{"formula": "H2SO4-mediated Ti–O bond scission in the TiO2 model cluster Ti(OH)3-OTi(OH)3 in water", "case": "3 further explicit waters, etchant at 1 mol/L, its parts already together, a path on which the metal first binds the new group", "xc": "ωB97M-V/C-PCM//B3LYP-D4", "remark": "this method missed its lab check; no saddle was found, so a constrained structure stands in for it; includes the metal's uptake of water; the metal may hold too few waters; forms with a further bridge, which can be much lower, were left out", "Gibbs free energy of the first transition state (Ti-O bond formation) relative to the separated reactants at 25 °C [kJ mol⁻¹]": -30.3}
{"formula": "N on O's site with added H near the interface of amorphous SiO2 on amorphous InGaZnO4 (model 2)", "case": "3.5 Å into the amorphous InGaZnO4 from interface 2", "xc": "HISS", "remark": "one site in one model; a metastable level in HSE06; the passivant doesn't stay bonded at the defect; the same calculation in HSE06 missed its lab check", "ε(+1/0) − E_VBM, a-InGaZnO4 [eV]": 1.45}
{"formula": "amorphous oxide of Ga and Zn in the atomic ratio 2:1", "case": "Ga atom (bonded to 4 O and 1 H; to 4 O without the defect; 1.79 Å from the defect) at interstitial H (charge -1; as H on metal; nearest metals Zn at 1.6 Å, Ga at 1.8 Å, Ga at 2.9 Å, Zn at 3.1 Å and Zn at 3.2 Å)", "xc": "HSE06 on r2SCAN geometries", "remark": "such values missed their lab check; a learned potential made the glass; usually not the lowest form at this charge; the sign means little, as η is near 1", "⁷¹Ga C_Q [MHz]": 11.5}
{"formula": "gas-phase dissociative ionization e⁻ + YCp2(SiH3) → YCp2 + SiH3⁺ + 2 e⁻", "xc": "PBE0-D3(BJ)//ωB97X-D3(BJ)", "remark": "not checked against measurements", "Eth (thermochemical, 0 K) [eV]": 11.00}
{"formula": "the reaction RuH(PF3)4* → RuH(PF3)3* + PF3* on Al/Ru-terminated RuAl(110)", "xc": "r2SCAN+rVV10//rev-vdW-DF2", "remark": "this method puts whole depositions too far uphill; the slab's lower magnetic state isn't used", "energy change of the surface reaction, each species adsorbed on its own [eV]": -0.80}
{"formula": "SiH3(NMe2) adsorbed on bare diamond(100), with symmetric dimers (2×1)", "case": "coverage 0.99 per nm², reacted: split into SiH2 (on C), H (on C) and C2H6N (on C), 1 Si-H and 1 Si-N bonds opened", "xc": "rev-vdW-DF2//r2SCAN+rVV10", "remark": "the same calculation in r2SCAN+rVV10 missed its lab check; other products may be lower", "reactive adsorption energy relative to the gas-phase molecule (negative = exothermic) [eV]": -4.70}
{"formula": "Ta2N (ditantalum nitride)", "sg": "P-31m", "case": "Be incorporated on the N sublattice, the lowest of the inequivalent sites", "xc": "optB86b-vdW on r2SCAN geometries", "remark": "not checked against measurements", "heat of solution of beryllium (references: bulk Be, N2) [eV]": 4.00}
{"formula": "polar Pca2₁ phase of ZrO2 with 12.5 cat.% Ti", "case": "(001) film at 0% biaxial strain, one quasi-random Zr28Ti4O64 cell, lowest unconstrained path found for polarization reversal in 32 formula units", "xc": "HSE06 on r2SCAN+rVV10 geometries", "calculated band gap (at the transition state) [eV]": 4.90}
{"formula": "tetragonal rutile tin dioxide", "case": "N incorporated on the O sublattice paired with Ga incorporated on the Sn sublattice, charge +4, C1 symmetry, local vibrational mode: the 3rd highest of 4 found about its light atoms", "xc": "r2SCAN", "remark": "its lab check passed, but had no case like this; may lie within the host's longitudinal optical band", "Δω_harm (¹⁴N → ¹⁵N at the defect N) [cm^-1]": -4.3}
{"formula": "clean (0001) face of Al2O3 in the alpha phase", "case": "F atom (bonded to Al of the surface) of intact adsorbed SF4, coverage 0.73 per nm²", "xc": "r2SCAN ΔSCF on r2SCAN+rVV10 geometries", "remark": "not checked against measurements; partly dissociated, with a bond stretched by over 18%; at best metastable, as a reacted form is lower", "initial-state part of the F 1s shift (relative to F bonded to S in gaseous SF4, 1.66 Å from its heavy neighbour) [eV]": -0.30}
{"formula": "saddle point for the gas-phase WCl2F3 + HF → WClF4 + HCl protonolysis reaction", "case": "doublet path", "xc": "ωB97X-D3(BJ)", "abs(ν_imag) [cm^-1]": 649, "Hirshfeld group charge Q of the atoms originating from the first reactant [e]": 0.03, "spin density summed over the first reactant's atoms": 0.97}
{"formula": "Ta(110) clean surface", "case": "reaction SiH2Cl* → SiH2* + Cl* (further dissociation; following SiH2Cl2 → SiH2Cl* + Cl*; the grafted Si is bonded to three Ta of the surface), 1.23 nm² cell", "xc": "transition-state theory on RPBE//r2SCAN+rVV10", "remark": "not checked against measurements; its electronic state is in doubt", "log10 k (k in s⁻¹) at 100 °C": 6.2, "log10 k (k in s⁻¹) at 200 °C": 7.6, "log10 k (k in s⁻¹) at 300 °C": 8.6, "log10 k (k in s⁻¹) at 400 °C": 9.2}